Simulation summary

We ran harmonic transition-state theory on optB88-vdW//rev-vdW-DF2 on decomposition of chemisorbed SiBr into bromine and silicon adatoms on Mo(110) pre-covered with 14.3 silicon atoms per nm² (simulation cell of 1.12 nm² in the surface plane) (remark: the same calculation in rev-vdW-DF2 missed its lab check on clean surfaces' barriers; the surface itself rearranges; the layer rearranges into a higher form than its reference, and a lower one may exist; a lower path, on which other bonds change too, may exist) and found that its 300 °C reverse rate constant per site at unit coverages, log10(k/s⁻¹) is 4.9.
We ran DFT (PBEsol) on polar orthorhombic (Pca21) ZrO2 with La on 3.12% of the cation sites and F on 1.56% of the anion sites (stress-free, one SQS (Zr31LaO63F), homogeneous switching, polar layers become spacers and spacers become polar) (remark: the same calculation in r2SCAN+rVV10 missed its lab check; real films switch at far lower fields) and found that its intrinsic coercive field for forward switching, from the steepest slope of the energy path is 9.8 MV/cm and its intrinsic coercive field for backward switching, from the steepest slope of the energy path is 8.0 MV/cm.
When the elementary step CH3C(O)NCH2* + * → CH3C(O)NCH* + H* on Ru(0001) is calculated with harmonic transition-state theory on r2SCAN+rVV10//rev-vdW-DF2 (remark: the same calculation in rev-vdW-DF2 missed its lab check on barriers), the decadic logarithm of the forward rate coefficient in s⁻¹ at 200 °C is 9.6, the decadic logarithm of the forward rate coefficient in s⁻¹ at 300 °C is 10.2, the decadic logarithm of the forward rate coefficient in s⁻¹ at 400 °C is 10.7, the 300 °C reverse rate constant per site at unit coverages, log10(k/s⁻¹) is 8.3 and the common logarithm of the reaction probability per molecule striking the surface from the gas at 300 °C is 0.0.
When an O atom (bonded to 2 In and 2 Ga; 3.19 Å from the defect) at an O vacancy (charge +2; the missing O was bonded to 1 In and 2 Ga; nearest metals Ga at 1.9 Å, Ga at 2.2 Å, In at 2.7 Å, Ga at 3.2 Å and Zn at 3.5 Å) in low-density amorphous InGaZnO4 (5.24 g/cm³) is calculated with DFT (r2SCAN) (remark: such values missed their lab check; a learned potential made the glass), the C_Q(¹⁷O) is 2.83 MHz and the quadrupolar asymmetry parameter ηQ is 0.45.
When an O atom (neighbours In at 2.09 Å (which has 6 O), In at 2.09 Å (4 O), In at 2.10 Å (6 O); 2.4 Å from the defect) at interstitial H (charge -1; as H on metal; nearest metals Ga at 1.7 Å, Ga at 1.8 Å, In at 2.7 Å, Zn at 3.0 Å and Ga at 3.3 Å) in amorphous In-Ga-Zn oxide (In:Ga:Zn = 2:1:2) is calculated with r2SCAN ΔSCF (remark: not checked against measurements; a learned potential made the glass; usually not the lowest form at this charge; without the cell's charged background, about 0.2 eV higher per unit of positive charge), the O 1s core-level binding energy shift relative to the O average in the defect-free film is -0.73 eV.
We ran HSE06 on r2SCAN geometries on Ru diffusing by the vacancy mechanism in hexagonal TiB2 (P6/mmm) (replacing titanium, with a titanium-site vacancy as its partner) (remark: not checked against measurements; a hybrid on so coarse a k-mesh is unreliable in a metal; activation energies built on it missed their lab check) and found that its migration energy in the (001) plane is 5.87 eV.
When the acid–base equilibrium [Co(H2O)6]³⁺ ⇌ H⁺ + [Co(OH)(H2O)5]²⁺ in aqueous medium is calculated with PBE0-D3(BJ)/SMD//B3LYP-D4 with 12 explicit outer waters (remark: the same calculation in ωB97M-V/SMD missed its lab check; the method's mean absolute error on like measurements is 2.2 log units), the pKa (25 °C) is -0.2.
We ran DFT-LDA on AlN with 25% cation-site B doping in the layered-hexagonal (h-BN-type) phase, layers held planar (relaxed lattice parameters and positions (zero stress), one Al36B12N48 SQS, no configurational averaging) (remark: not checked against measurements) and found that its energy difference from the wurtzite phase, E − E_wurtzite is 290.9 meV per formula unit.
When an O atom (of a hydroxyl; neighbours Ga at 1.92 Å (which has 3 O), In at 2.32 Å (6 O), In at 2.34 Å (6 O); H at 0.970 Å; 0.97 Å from the defect) at an O vacancy holding two H (charge +2; as one H on metal and a hydroxyl; the missing O was bonded to 2 In and 2 Ga; nearest metals Ga at 2.0 Å, In at 2.2 Å, Ga at 2.2 Å, In at 2.7 Å and Ga at 3.4 Å) in amorphous In-Ga oxide (In:Ga = 3:1) is calculated with r2SCAN ΔSCF (remark: a learned potential made the glass; without the cell's charged background, about 0.2 eV higher per unit of positive charge), the O 1s core-level binding energy shift relative to the O average in the defect-free film is 2.41 eV.
When loss of one H atom from adsorbed CH2 to the surface, forming CH* and H*, on Si-terminated NbSi2(10-12) is calculated with harmonic transition-state theory on optB88-vdW//rev-vdW-DF2 (remark: the same calculation in rev-vdW-DF2 missed its lab check on barriers), the decadic logarithm of the forward rate coefficient in s⁻¹ at 200 °C is 8.0, the decadic logarithm of the forward rate coefficient in s⁻¹ at 300 °C is 8.9, the decadic logarithm of the forward rate coefficient in s⁻¹ at 400 °C is 9.5 and the 300 °C reverse rate constant per site at unit coverages, log10(k/s⁻¹) is 6.8.
When a free-standing (011) film of 4 cation layers cut from polar orthorhombic (Pca21) Hf0.5Zr0.5O2 (polar axis c, Hf and Zr in alternate planes, with 1 × (F⁻ added on the positive face and O replaced by F on the negative face) per 37 Å² cell) is calculated with r2SCAN+rVV10 (remark: not checked against measurements), the specific surface energy (mean of both faces, relative to the crystal and free HF and H2O at 0 K) is 1.09 J/m², the excess energy over the bulk monoclinic (P21/c) polymorph and free HF and H2O molecules at 0 K is 676.2 meV per cation, the parent-crystal ΔE vs. bulk monoclinic (P21/c) is 38.7 meV per cation, the energy change ΔE on adding charges to the faces of the bare film by uptake of HF and loss of H2O (per pair, negative when favoured) is -4.368 eV, the vacuum level offset ΔE_vac (positive polar face minus negative polar face) is 1.87 eV and the change in ionization potential relative to the bare film (from the bulk VBM, averaged over both surfaces) is 1.11 eV.
We ran r2SCAN+rVV10 on MoO2Cl2 adsorbed on a full inhibitor layer of bis(dimethylamino)dimethylsilane (bound by SiMe2(NMe2)2 + H* → SiC4H12N* + C2H7N; 2.1 per nm²), less one molecule per cell, on non-crystalline SiO2 with 4.1 surface OH groups per square nanometer (lateral cell area: 1.45 nm²) (remark: not checked against measurements; a better pose may have been missed; one patch of a glass that a learned potential made; the reference layer relaxed to a lower form; the slab has a lower form) and found that its adsorption energy for molecular (undissociated) adsorption, negative if favourable is -0.70 eV.
We ran PBE0-D3(BJ)//ωB97X-D3(BJ) on the gas-phase reaction Ru(C2H5)Cp(CO) + Si(OOH)(OSiH3)3 → RuH(OOSi(OSiH3)3)(C2H5)Cp(CO) (second reactant: a molecular model of a hydroperoxide; surface modeled: silica) (remark: not checked against measurements; a species has a lower, rearranged form) and found that its ΔH of reaction at 298 K is 2.5 kJ/mol.
We ran r2SCAN ΔSCF on substitutional C on the N site adjacent to a N monovacancy (CN–VN) in beta-Si3N4 (charge 0, on the N site with 3 Si at 1.73 Å and the N site with 3 Si at 1.73 to 1.74 Å, atom: C with 3 Si at 1.68 to 1.77 Å, part of the defect) (remark: such values missed their lab check) and found that its C 1s XPS chemical shift vs. C on the Si site (q = 0) is -7.60 eV, its initial-state C 1s binding-energy shift with respect to the C_Si defect with charge 0 is -7.18 eV and its final-state contribution to the C 1s core-level shift relative to C on the Si site in charge state 0 is -0.42 eV.
We ran transition-state theory on rev-vdW-DF2//r2SCAN+rVV10 on bis(ethylbenzene)molybdenum adsorbed on a full inhibitor layer of acetic acid (bound by AcOH + OH* → C2H3O2* + H2O; 5.4 per nm²) on non-crystalline Al2O3 with 7.2 surface OH groups per square nanometer (cell footprint 1.11 nm², gas pressure set to 10 Pa) (remark: not checked against measurements; one patch of a glass that a learned potential made; the reference layer relaxed to a lower form; the slab has a lower form; with estimated vibrations) and found that its log10(θ) at adsorption-desorption equilibrium for the intact molecule, 250 °C, reactions ignored is -9.0.
When MoF6/RuO2(110), clean surface (associative (non-dissociative) adsorption at 0.85 nm⁻²) is calculated with vdW-DF2 (remark: the same calculation in r2SCAN+rVV10 missed its lab check; at best metastable, as a reacted form is lower in r2SCAN+rVV10), the ΔE_ads (negative means binding) is -1.73 eV.
We ran r2SCAN+rVV10 on Si(110), with one H on each top Si atom, after adsorbing 0.8 HF per nm² (1.25 nm² cell) (remark: a rebuilt layer, which a real surface needn't reach; this method missed its lab check on level shifts) and found that its E_vac(modified) − E_vac(unmodified), each relative to the potential deep in the slab is 0.31 eV.
When randomly placed Si atoms on Cu sites in Cu (Fm-3m) (2.9 per 100 lattice sites) is calculated with DFT (PBEsol), the volumetric mass density is 9.16 g/cc and the volume dilatation referred to a perfect lattice of as many sites (uncertain by no less than 0.5 percentage points) is 0.6 %.
We ran HSE06 on r2SCAN geometries on an In atom (bonded to 5 O; 3.91 Å from the defect) at an O vacancy holding two H (charge 0; as two H on metals; the missing O was bonded to 2 In and 1 Zn; nearest metals Zn at 1.9 Å, In at 2.0 Å, In at 2.1 Å, In at 3.1 Å and In at 3.4 Å) in amorphous oxide of In and Zn in the atomic ratio 1:1 (remark: such values missed their lab check, which had only other elements; a learned potential made the glass; includes a lasting rearrangement of the glass) and found that its indium-115 quadrupolar coupling C_Q is -222 MHz.
We ran r2SCAN + transition-state theory with a kT/h prefactor on a normal Si–Si bond in the vicinity of the Si(001)-SiO2 interface (model no. 3) (1.6 Å into the Si from interface 1, total charge +1, reaction: Si-H-Si → Si-Si + H on a nearby anion) (remark: one path at one site in one model; not checked against measurements) and found that its log10(kf/s⁻¹) with zero-point energy correction at 125 °C is -4.0 and its log10(kf/s⁻¹) with zero-point energy correction at 400 °C is 3.1.
We ran DFT (r2SCAN) on a Ga atom (bonded to 5 O; 3.99 Å from the defect) at interstitial H (charge +1; as a hydroxyl; nearest metals Ga at 2.3 Å, Zn at 2.5 Å, Ga at 2.5 Å, Ga at 2.5 Å and Zn at 2.8 Å) in amorphous InGaZnO_x (In/Ga/Zn molar ratio 1/4/1) (remark: not checked against measurements; a learned potential made the glass; without the cell's charged background, about 0.2 eV higher per unit of positive charge; with the core hole its sign may differ) and found that its initial-state gallium 1s core-electron binding energy minus its mean value in the film without defects is 0.20 eV and its initial-state ΔBE(Ga 1s) vs. the same atom without the defect is 0.08 eV.
We ran transition-state theory with Eckart tunneling on ωB97M-V//ωB97X-D3(BJ) on the gas-phase oxidative addition Ru(C2H5)Cp(CO) + SiH2Cl2 → RuH(SiHCl2)(C2H5)Cp(CO) (remark: this method missed its lab check on rates; may be far slower at low pressure) and found that its log10 of the high-pressure-limit rate constant (cm³ molecule⁻¹ s⁻¹) at 100 °C is -20.7, its log10 of the high-pressure-limit rate constant (cm³ molecule⁻¹ s⁻¹) at 200 °C is -19.5, its log10 of the high-pressure-limit rate constant (cm³ molecule⁻¹ s⁻¹) at 300 °C is -18.7 and its log10 of the high-pressure-limit rate constant (cm³ molecule⁻¹ s⁻¹) at 400 °C is -18.1.
When monoclinic HfO2 (P21/c) (on a (001) polar-phase template at +3% epitaxial strain, each phase in its own minimum-energy orientation) is calculated with DFT (PBEsol) (remark: not checked against measurements), the average low-frequency dielectric constant at constant strain is 18.6, the static out-of-plane κ at fixed strain, long and twofold axes in the film plane is 20.8, the one third of the trace of the optical dielectric tensor is 4.93, the smallest eigenvalue of the static εr tensor at zero strain change is 15.8, the intermediate principal value of the clamped static dielectric tensor is 19.2 and the largest eigenvalue of the static dielectric tensor at fixed strain is 20.9.
When I in place of one Ti atom 4.5 Å below the Si-terminated C49-TiSi2(021) surface (axes a < c < b, I relaxes off the site) is calculated with rev-vdW-DF2 (remark: the real surface would probably be partly covered by its own adatoms; a host atom moved far off its site; metastable, as a structure with a displaced host atom lies over 1 eV lower), the h_I above the clean-surface top atomic plane is -3.43 Å, the I offset from the lattice site is 1.08 Å, the nearest I–Si separation is 2.58 Å, the nearest I–Ti separation is 3.00 Å, the QTAIM charge of I is -0.42 e and the largest shift in a host atom's position is 1.39 Å.